Simulation summary

According to HSE12, SnTi$_2$ (P6$_3$/mmc) ((0001)-plane biaxial strain: +1.5%) has a strain energy of 8.118 meV atom⁻¹ and a mean biaxial stress (tension positive) of 4.777 GPa.
In experiments on unstrained HgTe (zincblende, F-43m), the band gap is 0.0 eV (298 K, zero-gap, direct). According to MN15, coloradoite (HgTe) (uniaxial strain ε = +1% along [111]) has a calculated lowest direct band-gap energy E$_{dir}$ of 0.919 eV.